First-principles data

When the (001) surface plane of monoclinic KNbPdTe3 [P2_1/m, no. 11] (Te-terminated, with Te and Nb beneath) is calculated with r²SCAN+rVV10, the workfunction is 4.76 eV.
We ran r²SCAN on the (110) surface plane of cubic Ni20AlB14 [Fm-3m, no. 225] (terminated by half a plane of B, with 5 Ni beneath and, on the other side, terminated by half a plane of B, with Ni6AlB6 beneath) and found that its γ_avg is 2.37 J m⁻² and its mean direction-averaged surface stress (tensile positive) is 2.6 N/m.
We ran r²SCAN+rVV10 with HSE06 band edges on an oxygen-site vacancy in tetragonal BiOCl [P4/nmm, no. 129] (in the growth that favours it most) (remark: further charges may be stable) and found that its formation energy in the -4 charge state with the Fermi level at the valence band maximum is 16.46 eV.
We ran r²SCAN with HSE06 band edges on interstitial hydrogen in monoclinic Cd2(SO4)(OH)2 [C2/c, no. 15] (in the growth that favours it most) and found that its midgap formation energy is 0.65 eV.